Relaxed structures from a DFT study of As on Si's site near the interface of SiO2 on Si0.75Ge0.25(001) strained to Si

They can include metastable forms and reference structures, such as a clean host or a free molecule. Learned potentials proposed many of the starting structures, and made any amorphous part.

A periodic cell (AsGe20H6O69Si112, net moment 1 μB), relaxed in r2SCAN:
208
Lattice="10.8886 0 0 0 10.8886 0 0.5327 0.1803 30.2467" pbc="T T T"
O 2.828 8.201 0.146
O 8.342 2.713 0.247
Si 4.408 4.129 0.624
Si 1.667 7.111 0.59
Si 3.95 9.324 0.62
Si 1.286 1.293 0.7
Si 9.153 9.106 0.742
Si 7.261 1.571 0.754
Si 9.45 3.787 0.841
Si 7.465 7.382 0.755
Si 2.823 5.424 1.84
Si 5.595 8.21 1.935
Si 2.838 0.048 1.952
Si 5.694 2.781 2.038
Si 8.332 5.532 1.967
Si 0.109 8.211 1.962
Si 8.305 10.855 2.087
Si 0.064 2.62 2.176
Si 4.229 1.411 3.309
Si 1.518 4.08 3.316
Si 4.222 6.78 3.25
Si 1.491 9.561 3.331
Si 7.014 4.154 3.39
Si 9.717 6.812 3.371
Si 6.869 9.555 3.402
Si 9.632 1.28 3.51
Si 2.892 8.18 4.641
Si 2.896 2.766 4.702
Ge 5.553 5.452 4.735
Si 8.316 8.193 4.705
Ge 5.525 0.031 4.776
Si 8.331 2.761 4.769
Ge 0.159 5.419 4.756
Ge 0.149 10.826 4.831
Ge 1.543 1.4 6.144
Si 4.215 4.081 6.147
Ge 1.562 6.842 6.118
Ge 6.966 6.841 6.138
Si 4.177 9.505 6.13
Ge 6.952 1.414 6.164
Si 9.682 4.063 6.171
Si 9.639 9.481 6.18
Si 0.151 2.732 7.55
Si 5.574 2.762 7.541
Si 8.326 5.431 7.517
Si 2.897 5.454 7.527
Si 0.144 8.155 7.522
Si 5.568 8.199 7.517
Si 2.869 10.876 7.524
Si 8.326 10.895 7.528
Si 4.215 1.381 8.861
Si 9.662 1.379 8.911
Si 1.544 4.079 8.879
Si 6.973 4.084 8.899
Si 4.23 6.833 8.902
Si 9.686 6.787 8.872
Si 1.503 9.517 8.881
Si 6.96 9.536 8.868
Si 8.334 8.165 10.203
Ge 5.582 10.913 10.238
Si 2.911 2.748 10.252
Si 8.328 2.752 10.298
Ge 5.599 5.443 10.288
Ge 11.036 5.401 10.269
Si 2.875 8.2 10.269
Ge 11.019 10.865 10.286
Si 9.621 9.478 11.64
Si 4.235 9.562 11.638
Ge 1.556 1.387 11.657
Ge 6.923 1.409 11.705
Si 4.242 4.068 11.687
Si 9.694 4.064 11.714
Ge 1.532 6.795 11.678
Ge 7.025 6.83 11.681
Si 10.965 8.127 13.015
Si 5.603 8.226 12.978
Si 8.248 10.811 12.999
Si 2.952 10.935 13.047
Si 11.055 2.698 13.065
Si 2.926 5.422 13.066
Si 8.387 5.455 13.103
Si 5.57 2.787 13.154
Si 1.554 9.46 14.206
Si 9.625 1.254 14.289
Si 4.327 6.854 14.34
Si 1.565 4.056 14.42
Si 6.889 9.52 14.441
Si 4.204 1.432 14.545
Si 7.032 4.126 14.484
Si 9.665 6.845 14.536
Si 11.12 10.8 15.504
Si 2.871 8.164 15.615
Si 8.402 2.649 15.72
Ge 11.099 5.428 15.832
Ge 5.794 5.685 15.826
Si 8.216 8.198 15.866
Ge 5.576 10.918 15.889
Si 3.023 2.955 15.955
O 1.141 1.076 16.182
O 10.654 9.946 16.824
Si 10.082 3.641 17.018
Si 1.887 6.611 17.046
Si 7.251 1.191 17.148
Si 4.231 4.568 17.066
Si 3.968 9.589 17.069
Si 9.177 9.611 17.403
Si 0.835 2.049 17.459
O 2.343 2.669 17.492
Ge 6.903 7.096 17.53
O 3.083 5.622 17.596
O 8.318 10.959 17.685
H 3.003 10.499 17.751
O 4.987 3.998 18.387
H 9.603 3.988 18.364
O 6.717 2.003 18.454
Si 5.308 8.522 18.618
O 0.362 1.193 18.752
O 9.382 8.893 18.869
Si 6.26 3.385 19.152
O 7.507 4.42 19.226
As 10.644 7.645 19.215
O 9.584 6.221 19.322
Si 7.968 5.97 19.443
O 5.878 9.829 19.459
O 4.705 7.505 19.768
Si 10.908 1.181 20.332
O 5.782 3.077 20.646
O 9.311 1.131 20.673
O 0.64 2.539 20.923
O 10.885 8.029 20.93
O 0.652 10.692 20.941
O 7.652 6.342 21.002
Si 5.602 10.382 20.963
O 4.604 0.758 21.06
O 3.209 2.937 21.308
Si 4.507 7.645 21.376
Si 4.668 2.311 21.52
O 1.531 4.942 21.622
O 7.013 10.866 21.552
O 2.969 7.253 21.697
Si 10.877 9.441 21.742
Si 1.722 3.323 21.821
O 4.899 9.168 21.788
Si 8.549 0.301 21.854
O 9.333 9.795 22.068
O 5.435 6.641 22.226
Si 6.941 6.103 22.441
Si 2.262 6.062 22.538
O 6.944 4.539 22.888
O 5.183 2.502 23.047
O 0.801 9.219 23.118
O 8.617 1.147 23.223
O 1.432 2.842 23.333
O 3.408 5.246 23.338
O 7.613 6.965 23.636
O 1.286 6.689 23.653
Si 6.158 3.507 23.872
H 1.883 3.267 24.07
Si 0.624 8.046 24.22
O 9.96 7.743 24.432
Si 8.053 1.263 24.727
O 7.139 2.6 24.78
O 5.287 4.403 24.899
Si 3.867 5.155 24.874
Si 8.54 7.222 24.936
O 7.202 10.81 25.115
O 2.705 4.243 25.549
O 4.002 6.62 25.533
O 1.276 8.504 25.609
O 9.317 1.464 25.717
O 8.71 5.821 25.749
O 7.947 8.376 25.915
O 5.433 8.856 25.928
H 2.735 10.549 25.97
Si 6.881 9.579 26.132
O 0.747 2.704 26.401
Si 4.534 7.691 26.63
Si 2.105 9.417 26.658
Si 10.139 2.248 26.862
Si 2.022 3.584 26.854
O 9.34 3.619 27.218
Si 8.961 5.2 27.223
O 3.256 8.44 27.289
O 3.117 2.635 27.562
O 5.288 4.17 27.644
O 6.928 10.217 27.627
O 5.397 6.849 27.725
O 1.631 4.796 27.837
O 1.102 9.992 27.792
O 10.179 6.04 27.918
O 5.368 1.465 27.969
O 10.318 1.192 28.086
O 7.598 5.381 28.066
Si 4.566 2.84 28.243
Si 6.013 5.469 28.316
Si 6.16 0.254 28.71
Si 0.575 5.556 28.789
Si 11.009 10.789 28.798
O 9.913 9.753 29.407
O 1.376 6.766 29.504
O 5.12 10.205 29.527
H 7.718 7.329 29.566
O 7.231 0.955 29.69
O 4.416 3.139 29.831
O 10.917 4.486 29.858
O 5.746 5.399 29.922
H 2.345 2.413 29.954
O 0.93 0.377 30.109

A periodic cell (AsGe20H6O69Si112, charge -1), relaxed in r2SCAN:
208
Lattice="10.8886 0 0 0 10.8886 0 0.5327 0.1803 30.2467" pbc="T T T"
O 2.82 8.2 0.148
O 8.328 2.712 0.246
Si 4.422 4.118 0.634
Si 1.665 7.103 0.598
Si 3.942 9.322 0.627
Si 1.29 1.288 0.702
Si 9.159 9.111 0.75
Si 7.254 1.565 0.764
Si 9.444 3.778 0.843
Si 7.465 7.386 0.761
Si 2.824 5.416 1.843
Si 5.588 8.209 1.942
Si 2.832 0.046 1.965
Si 8.33 5.53 1.97
Si 0.108 8.208 1.972
Si 5.693 2.775 2.058
Si 8.299 10.855 2.099
Si 0.046 2.601 2.18
Si 4.218 1.411 3.325
Si 1.505 4.073 3.315
Si 4.21 6.782 3.261
Si 1.48 9.563 3.345
Si 7.008 4.159 3.401
Si 9.706 6.814 3.381
Si 6.857 9.558 3.412
Si 9.614 1.282 3.531
Si 2.881 2.768 4.712
Ge 5.542 5.455 4.747
Si 2.877 8.181 4.658
Si 8.302 8.196 4.717
Ge 5.513 0.033 4.793
Si 8.316 2.767 4.789
Ge 0.147 5.419 4.764
Ge 0.135 10.829 4.847
Ge 1.539 6.848 6.138
Si 4.158 9.512 6.147
Ge 1.524 1.409 6.159
Ge 6.93 1.425 6.185
Si 4.196 4.089 6.158
Si 9.665 4.073 6.188
Ge 6.949 6.85 6.153
Si 9.618 9.488 6.196
Si 8.306 5.442 7.535
Si 2.878 5.46 7.541
Si 5.548 8.207 7.535
Si 11.005 8.166 7.546
Si 2.847 10.886 7.542
Si 8.304 10.904 7.547
Si 11.02 2.742 7.567
Si 5.548 2.772 7.563
Si 4.185 1.393 8.887
Si 9.639 1.391 8.928
Si 1.522 4.089 8.897
Si 6.947 4.101 8.919
Si 4.205 6.845 8.919
Si 9.653 6.802 8.901
Si 1.474 9.535 8.903
Si 6.933 9.548 8.889
Si 8.294 8.18 10.238
Si 2.876 2.757 10.284
Si 8.304 2.768 10.312
Ge 11.018 5.419 10.284
Ge 5.572 5.462 10.313
Si 2.845 8.212 10.284
Ge 5.549 10.921 10.262
Ge 10.991 10.887 10.317
Ge 1.516 1.411 11.709
Ge 6.894 1.425 11.715
Si 4.206 4.09 11.71
Si 9.671 4.086 11.723
Ge 1.504 6.819 11.701
Ge 6.972 6.86 11.725
Si 9.592 9.495 11.668
Si 4.191 9.575 11.663
Si 10.94 8.149 13.046
Si 5.524 8.24 13.037
Si 8.21 10.83 13.018
Si 11.021 2.748 13.113
Si 2.895 5.451 13.095
Si 8.38 5.491 13.103
Si 2.896 10.924 13.086
Si 5.537 2.799 13.159
Si 9.581 1.283 14.307
Si 1.531 9.437 14.288
Si 7.015 4.157 14.446
Si 4.223 6.901 14.428
Si 4.16 1.439 14.544
Si 1.513 4.141 14.473
Si 6.84 9.546 14.462
Si 9.67 6.845 14.569
Si 11.075 10.821 15.524
Si 8.359 2.704 15.718
Ge 5.798 5.708 15.785
Si 2.703 8.081 15.798
Si 8.203 8.222 15.849
Si 2.998 2.986 15.929
Ge 5.51 10.937 15.917
Ge 11.168 5.568 15.965
O 1.117 1.103 16.163
O 10.592 10.016 16.863
Si 10.062 3.711 16.976
Si 4.295 4.532 17.021
Si 7.192 1.249 17.133
Si 3.916 9.57 17.096
Si 0.801 2.108 17.415
Si 9.102 9.659 17.407
O 2.317 2.709 17.465
Ge 6.902 7.096 17.508
O 8.268 0.132 17.604
O 3.233 5.588 17.636
Si 1.918 6.582 17.573
H 3.007 10.49 17.843
O 5.059 3.909 18.308
H 9.591 3.969 18.347
O 6.771 1.973 18.53
Si 5.307 8.506 18.612
O 11.215 1.275 18.721
As 10.553 7.675 18.857
O 9.199 8.986 18.894
Si 6.301 3.379 19.158
O 7.53 4.426 19.238
O 9.6 6.228 19.312
Si 7.992 5.982 19.416
O 5.904 9.806 19.451
O 4.75 7.485 19.789
Si 10.903 1.209 20.298
O 11.12 8.079 20.509
O 5.766 3.133 20.647
O 9.314 1.114 20.67
O 0.613 2.557 20.937
Si 5.633 10.366 20.947
O 0.694 10.732 20.862
O 4.66 0.763 21.025
O 7.661 6.358 20.978
O 3.198 2.889 21.302
Si 4.537 7.645 21.388
Si 4.678 2.309 21.494
Si 10.948 9.366 21.476
O 1.561 4.922 21.646
O 7.043 10.816 21.573
O 3.013 7.23 21.734
Si 8.608 0.174 21.798
Si 1.723 3.302 21.825
O 4.898 9.179 21.786
O 9.384 9.646 21.83
O 5.477 6.672 22.27
Si 6.982 6.115 22.422
Si 2.306 6.032 22.554
O 6.973 4.548 22.867
O 0.814 9.083 22.88
O 5.192 2.496 23.025
O 8.753 0.901 23.238
O 1.445 2.817 23.342
O 3.454 5.201 23.346
O 7.697 6.96 23.612
O 1.326 6.649 23.681
Si 6.205 3.48 23.822
H 1.928 3.23 24.064
Si 0.668 8.061 24.113
O 10.02 7.784 24.465
O 7.235 2.543 24.641
Si 8.116 1.185 24.683
O 5.347 4.339 24.901
Si 3.929 5.102 24.874
Si 8.596 7.228 24.924
O 7.207 10.793 25.142
O 1.378 8.675 25.418
O 4.065 6.568 25.532
O 2.763 4.205 25.567
O 9.347 1.438 25.708
O 8.764 5.823 25.733
O 7.963 8.357 25.914
O 5.443 8.835 25.948
Si 6.894 9.554 26.146
H 2.839 10.626 26.09
O 0.764 2.698 26.399
Si 4.537 7.662 26.628
Si 2.136 9.451 26.613
Si 10.154 2.236 26.849
Si 2.04 3.571 26.86
O 9.349 3.608 27.2
Si 8.975 5.192 27.208
O 3.225 8.396 27.239
O 3.115 2.617 27.597
O 5.284 4.161 27.65
O 6.934 10.187 27.647
O 1.064 9.949 27.728
O 1.636 4.791 27.83
O 5.381 6.842 27.756
O 10.181 6.026 27.931
O 5.381 1.455 27.965
O 7.597 5.377 28.029
O 10.332 1.188 28.081
Si 4.575 2.825 28.253
Si 6.017 5.458 28.318
Si 6.162 0.239 28.715
Si 0.581 5.539 28.794
Si 11.03 10.775 28.77
O 9.934 9.764 29.418
O 1.374 6.75 29.514
O 5.106 10.204 29.529
H 7.717 7.331 29.571
O 7.225 0.942 29.702
O 4.444 3.119 29.843
O 10.922 4.463 29.858
O 5.775 5.375 29.927
O 1.01 0.366 30.042
H 2.356 2.455 30.007

A periodic cell (AsGe20H6O69Si112, charge -1), relaxed in r2SCAN:
208
Lattice="10.8886 0 0 0 10.8886 0 0.5327 0.1803 30.2467" pbc="T T T"
O 2.843 8.224 0.13
O 8.35 2.727 0.226
Si 4.466 4.109 0.616
Si 1.692 7.118 0.57
Si 3.975 9.339 0.601
Si 1.318 1.324 0.71
Si 7.289 1.565 0.743
Si 7.479 7.407 0.75
Si 9.181 9.123 0.744
Si 9.459 3.805 0.815
Si 2.855 5.43 1.811
Si 2.865 0.071 1.947
Si 5.606 8.233 1.934
Si 5.723 2.775 2.049
Si 8.341 5.551 1.956
Si 0.132 8.22 1.955
Si 8.327 10.872 2.093
Si 0.065 2.647 2.167
Si 4.221 6.807 3.245
Si 4.233 1.436 3.32
Si 1.52 4.115 3.3
Si 1.494 9.593 3.325
Si 7.017 4.184 3.39
Si 9.716 6.841 3.367
Si 6.868 9.589 3.401
Si 9.63 1.323 3.516
Si 2.884 8.212 4.642
Si 2.885 2.802 4.698
Ge 5.545 5.484 4.737
Si 8.31 8.227 4.705
Ge 5.521 0.06 4.786
Si 8.324 2.8 4.782
Ge 0.155 5.453 4.753
Ge 0.143 10.864 4.83
Ge 1.521 1.452 6.149
Ge 1.537 6.891 6.124
Ge 6.947 6.89 6.143
Si 4.156 9.548 6.137
Ge 6.928 1.463 6.174
Si 4.186 4.128 6.151
Si 9.665 4.116 6.181
Si 9.614 9.533 6.183
Si 8.29 0.054 7.543
Si 5.537 2.808 7.549
Si 2.864 5.504 7.538
Si 8.3 5.487 7.53
Si 5.543 8.247 7.529
Si 11.002 8.212 7.53
Si 2.841 10.928 7.53
Si 11.012 2.787 7.563
Si 4.167 1.442 8.88
Si 9.62 1.439 8.916
Si 1.496 4.147 8.904
Si 6.924 4.144 8.901
Si 4.194 6.89 8.912
Si 9.641 6.866 8.888
Si 1.467 9.58 8.892
Si 6.907 9.6 8.898
Si 8.284 8.239 10.235
Ge 5.507 0.083 10.278
Si 2.859 2.812 10.277
Si 8.271 2.814 10.296
Ge 5.547 5.497 10.304
Ge 10.986 5.489 10.292
Si 2.839 8.264 10.28
Ge 10.972 10.929 10.294
Ge 1.482 1.464 11.678
Ge 6.855 1.491 11.716
Si 4.173 4.146 11.72
Si 9.603 4.158 11.706
Ge 1.491 6.893 11.702
Ge 6.959 6.894 11.697
Si 4.149 9.627 11.699
Si 9.572 9.566 11.669
Si 10.969 2.814 13.041
Si 10.913 8.212 13.044
Si 5.545 8.279 13.012
Si 8.192 10.918 13.017
Si 2.82 0.106 13.108
Si 2.849 5.502 13.106
Si 8.306 5.528 13.133
Si 5.509 2.869 13.18
Si 9.516 1.451 14.286
Si 1.38 9.585 14.342
Si 1.407 4.173 14.429
Si 4.247 6.938 14.395
Si 6.877 9.568 14.442
Si 4.122 1.499 14.537
Si 6.946 4.216 14.545
Si 9.664 6.87 14.536
Si 10.831 10.942 15.588
Si 2.765 8.243 15.655
Si 8.337 2.808 15.831
Ge 5.514 10.956 15.833
Si 2.894 3.063 15.862
Ge 5.731 5.782 15.926
Si 8.313 8.293 15.851
Ge 10.903 5.386 15.962
O 0.893 1.156 16.33
Si 1.7 6.692 17.033
Si 7.151 1.229 17.102
Si 4.039 4.663 17.051
Si 3.98 9.615 17.067
Si 9.398 9.935 17.114
O 2.228 2.816 17.397
Ge 7.056 7.155 17.538
O 8.253 0.12 17.621
Si 0.721 2.212 17.564
Si 9.748 3.7 17.575
O 2.916 5.731 17.587
H 3.088 10.524 17.845
O 1.16 7.528 18.341
O 6.412 1.893 18.405
O 4.583 3.854 18.353
O 10.146 9.411 18.485
H 9.082 2.796 18.59
O 9.465 5.082 18.579
Si 5.408 8.566 18.566
O 0.527 1.28 18.89
Si 5.875 3.255 19.082
O 7.014 4.368 19.091
Si 8.05 5.591 19.192
As 10.58 7.849 19.247
O 5.918 9.868 19.459
O 4.776 7.528 19.679
Si 10.94 1.396 20.418
O 5.474 2.974 20.605
O 0.606 8.498 20.63
O 9.342 1.195 20.675
O 8.108 5.984 20.814
O 0.488 2.851 20.952
Si 5.713 10.327 21
O 4.605 0.591 21.247
O 0.789 0.214 21.266
Si 4.764 7.554 21.292
O 7.116 10.883 21.547
Si 4.557 2.164 21.634
O 3.038 2.673 21.603
O 1.752 5.033 21.577
Si 11.123 9.646 21.699
Si 8.669 0.247 21.802
O 3.255 7.263 21.771
O 5.238 9.012 21.825
O 9.494 9.735 21.828
Si 1.641 3.434 21.904
O 5.757 6.436 21.896
Si 7.245 5.89 22.206
Si 2.473 6.099 22.548
O 7.119 4.364 22.766
O 5.232 2.446 23.086
O 0.878 9.275 23.133
O 8.817 0.947 23.25
O 1.146 3.177 23.423
O 3.568 5.223 23.36
O 7.853 6.799 23.422
O 1.462 6.747 23.623
Si 6.291 3.434 23.811
H 1.747 3.386 24.144
Si 0.728 8.067 24.189
O 10.076 7.698 24.4
Si 8.185 1.176 24.706
O 7.284 2.517 24.698
Si 8.637 7.138 24.801
O 5.485 4.385 24.856
Si 4.039 5.096 24.884
O 7.283 10.766 25.123
O 2.879 4.186 25.574
O 4.135 6.557 25.557
O 1.341 8.523 25.602
O 9.427 1.403 25.721
O 8.778 5.766 25.671
O 7.954 8.283 25.747
O 5.475 8.838 25.951
H 2.839 10.527 26.033
Si 6.951 9.514 26.101
O 0.849 2.694 26.386
Si 4.606 7.652 26.652
Si 2.175 9.389 26.679
Si 10.239 2.228 26.84
Si 2.131 3.557 26.861
O 9.42 3.594 27.17
Si 9.038 5.175 27.156
O 3.303 8.373 27.295
O 3.198 2.588 27.586
O 5.367 4.141 27.632
O 7.017 10.139 27.615
O 1.716 4.767 27.841
O 10.266 6.02 27.83
O 5.476 6.831 27.757
O 1.169 9.959 27.814
O 5.47 1.432 27.934
O 7.683 5.364 28.016
O 10.421 1.198 28.084
Si 4.661 2.8 28.236
Si 6.102 5.437 28.308
Si 6.241 0.205 28.681
Si 0.63 5.545 28.753
Si 11.081 10.786 28.805
O 9.96 9.777 29.411
O 1.408 6.764 29.478
O 5.167 10.187 29.495
H 7.729 7.358 29.559
O 7.291 0.916 29.679
O 4.51 3.098 29.822
O 10.918 4.501 29.821
O 5.845 5.35 29.913
H 2.372 2.463 29.976
O 1.005 0.383 30.108

A periodic cell (AsGe20H6O69Si112, charge -1), relaxed in r2SCAN:
208
Lattice="10.8886 0 0 0 10.8886 0 0.5327 0.1803 30.2467" pbc="T T T"
O 2.805 8.209 0.14
O 8.317 2.72 0.244
Si 1.65 7.109 0.585
Si 3.929 9.331 0.616
Si 1.281 1.305 0.714
Si 4.418 4.106 0.656
Si 9.15 9.116 0.743
Si 7.25 1.571 0.768
Si 9.434 3.791 0.83
Si 7.452 7.396 0.751
Si 2.81 5.422 1.834
Si 5.575 8.22 1.931
Si 2.824 0.057 1.963
Si 8.316 5.541 1.96
Si 0.097 8.214 1.965
Si 5.689 2.772 2.073
Si 8.295 10.861 2.094
Si 10.924 2.624 2.178
Si 4.195 6.793 3.248
Si 4.205 1.417 3.329
Si 1.491 4.091 3.313
Si 1.464 9.575 3.337
Si 6.998 4.174 3.4
Si 9.691 6.824 3.372
Si 6.843 9.569 3.401
Si 9.603 1.298 3.522
Si 2.862 8.193 4.645
Si 2.865 2.782 4.707
Ge 5.524 5.471 4.739
Si 8.286 8.208 4.706
Ge 5.5 0.039 4.788
Si 8.304 2.78 4.782
Ge 0.131 5.432 4.757
Ge 0.118 10.843 4.838
Ge 1.522 6.864 6.123
Ge 6.93 6.868 6.143
Si 4.14 9.523 6.137
Ge 1.506 1.423 6.15
Ge 6.913 1.44 6.171
Si 4.175 4.106 6.152
Si 9.65 4.086 6.179
Si 9.595 9.505 6.186
Si 5.531 2.786 7.547
Si 2.853 5.479 7.534
Si 8.289 5.458 7.52
Si 5.527 8.223 7.526
Si 10.99 8.183 7.527
Si 2.83 10.901 7.529
Si 8.275 10.919 7.54
Si 10.999 2.755 7.558
Si 4.166 1.413 8.87
Si 9.615 1.403 8.914
Si 1.492 4.109 8.888
Si 6.929 4.116 8.898
Si 9.633 6.826 8.878
Si 4.184 6.864 8.907
Si 1.459 9.547 8.886
Si 6.893 9.574 8.889
Si 8.275 8.205 10.209
Si 2.857 2.777 10.26
Si 8.278 2.783 10.295
Ge 10.984 5.443 10.273
Ge 5.552 5.476 10.287
Si 2.833 8.237 10.278
Ge 5.502 10.946 10.275
Ge 10.967 10.89 10.29
Si 9.567 9.509 11.648
Ge 1.495 1.418 11.661
Ge 6.872 1.45 11.708
Si 4.188 4.108 11.685
Si 9.627 4.113 11.707
Ge 1.486 6.841 11.678
Ge 6.949 6.884 11.683
Si 4.141 9.605 11.696
Si 11.003 2.755 13.043
Si 10.903 8.144 13.019
Si 5.551 8.285 13.01
Si 8.201 10.859 12.998
Si 5.506 2.825 13.149
Si 2.885 5.477 13.064
Si 8.311 5.506 13.087
Si 2.802 10.949 13.118
Si 9.589 1.32 14.26
Si 1.345 9.512 14.323
Si 1.516 4.103 14.393
Si 4.246 6.932 14.368
Si 4.132 1.458 14.528
Si 6.939 4.209 14.467
Si 9.599 6.869 14.526
Si 6.893 9.546 14.463
Si 8.324 2.721 15.641
Si 2.769 8.235 15.654
Si 10.834 10.797 15.671
Ge 11.043 5.448 15.806
Ge 5.758 5.796 15.847
Si 2.998 3.025 15.918
Si 8.34 8.339 15.901
Ge 5.52 10.951 15.855
O 1.076 0.944 16.291
Si 10.032 3.629 16.956
Si 7.188 1.267 17.064
Si 4.168 4.662 17.06
Si 1.773 6.662 17.055
Si 3.929 9.645 17.084
Si 9.425 9.894 17.345
Si 0.801 2.052 17.442
O 2.295 2.706 17.424
Ge 6.953 7.224 17.49
O 8.258 0.175 17.567
O 2.979 5.674 17.573
H 3.006 10.564 17.805
H 9.557 3.953 18.313
O 6.623 2.093 18.351
O 4.885 4.085 18.404
O 1.083 7.34 18.367
Si 5.31 8.553 18.581
O 9.928 9.352 18.706
O 0.367 1.319 18.806
O 9.546 6.317 19.017
Si 6.199 3.456 19.093
O 7.436 4.498 19.146
Si 7.99 6.028 19.347
O 5.89 9.82 19.469
As 11.201 6.442 19.697
O 4.699 7.495 19.7
Si 10.922 1.073 20.359
O 5.782 3.09 20.598
O 9.325 1.02 20.706
O 11.094 7.779 20.832
O 0.697 10.564 20.854
O 7.825 6.321 20.962
Si 5.614 10.321 20.984
O 4.664 0.731 21.083
O 0.645 2.37 21.12
O 3.233 2.88 21.296
Si 4.528 7.574 21.31
Si 4.712 2.293 21.492
Si 10.915 9.231 21.501
O 7.027 10.737 21.628
O 3.032 7.053 21.663
O 4.846 9.107 21.76
O 9.342 9.517 21.804
Si 8.608 10.953 21.809
O 1.536 4.763 21.916
Si 1.777 3.137 21.957
O 5.546 6.617 22.115
Si 7.05 6.1 22.368
Si 2.367 5.948 22.646
O 7.03 4.541 22.842
O 5.244 2.511 23.011
O 0.762 9.104 22.962
O 8.803 0.773 23.256
O 3.579 5.187 23.399
O 1.676 2.559 23.463
O 7.693 6.962 23.59
Si 6.278 3.472 23.806
O 1.459 6.68 23.755
H 2.132 3.034 24.164
Si 0.687 8.045 24.161
O 10.056 7.644 24.482
O 7.324 2.521 24.583
Si 8.163 1.141 24.676
O 5.449 4.303 24.932
Si 4.027 5.061 24.932
Si 8.591 7.194 24.916
O 7.21 10.795 25.17
O 1.335 8.668 25.495
O 2.844 4.164 25.6
O 4.14 6.523 25.595
O 9.391 1.404 25.704
O 8.681 5.787 25.738
O 7.995 8.359 25.891
O 5.469 8.818 25.974
H 2.864 10.597 26.098
Si 6.918 9.544 26.159
O 0.784 2.707 26.402
Si 2.154 9.438 26.648
Si 4.574 7.65 26.67
Si 10.177 2.223 26.842
Si 2.065 3.564 26.879
O 9.349 3.584 27.184
Si 8.961 5.163 27.203
O 3.247 8.374 27.256
O 3.113 2.599 27.64
O 5.265 4.173 27.677
O 6.953 10.174 27.664
O 1.653 4.798 27.829
O 5.423 6.854 27.813
O 1.122 9.96 27.789
O 10.184 6.009 27.887
O 5.401 1.46 27.96
O 10.36 1.188 28.084
O 7.609 5.332 28.072
Si 4.581 2.817 28.273
Si 6.03 5.449 28.355
Si 6.168 0.236 28.714
Si 0.576 5.542 28.773
Si 11.042 10.779 28.791
O 9.933 9.763 29.411
O 1.354 6.759 29.501
O 5.094 10.211 29.518
H 7.707 7.341 29.561
O 7.22 0.938 29.713
O 10.905 4.471 29.839
O 4.458 3.097 29.865
H 2.341 2.458 30
O 5.784 5.361 29.961
O 0.976 0.376 30.091
